{"formula": "InGa6As6Sb", "sg": "R3m", "case": "at 6 GPa", "xc": "DFT (LDA)", "volume [Å³ per atom]": 21.9}